First-principles data

DD-PBE0 on HSE06 geometries predicts that a N–Sn defect pair (N_Si–Sn_Si) in diamond cubic Si (Fd-3m) (charge 0, spin 1/2, about C3v symmetry, nucleus: Si with 4 Si at 2.34 to 2.36 Å, 3.94 Å from the atom with the most spin, mean of 3 alike) has a net spin on the atom (in its Voronoi cell) of 0.025 electrons. r2SCAN on HSE06 geometries predicts that a C–N defect pair (C_i–N_i) in 4H-SiC (4H polytype, charge 0, spin 1/2, about C1 symmetry, nucleus: N with 1 C at 1.43 Å and 2 Si at 1.65 to 1.72 Å, part of the defect, 2.22 Å from the atom with the most spin) (remark: this charge is never the stable one) has a net spin on the atom (in its Voronoi cell) of 0.011 electrons. DD-PBE0 on HSE06 geometries predicts that a C–C defect pair (C_O–C_O) in monoclinic HfO2 (charge -1, spin 1/2, on the O site with 4 Hf at a mean 2.20 Å and the O site with 3 Hf at a mean 2.08 Å, about C1 symmetry, nucleus: Hf with 6 O at 2.10 to 2.20 Å and 1 C at 2.35 Å, 2.93 Å from the atom with the most spin) has a net spin on the atom (in its Voronoi cell) of 0.060 electrons. r2SCAN on HSE06 geometries predicts that a F–Sn defect pair (F_O–Sn_Si) in alpha-quartz SiO2 (P3_221) (charge 0, spin 1/2, about C1 symmetry, nucleus: Sn with 3 O at 1.93 to 1.97 Å, part of the defect and with the most spin) has a net spin on the atom (in its Voronoi cell) of 0.493 electrons. r2SCAN on HSE06 geometries predicts that interstitial C in beta-Si3N4 (P63/m) (charge +3, spin 1/2, about Cs symmetry, nucleus: Si with 4 N at 1.70 to 1.87 Å, 2.35 Å from the atom with the most spin, mean of 2 alike) has a net spin on the atom (in its Voronoi cell) of 0.025 electrons.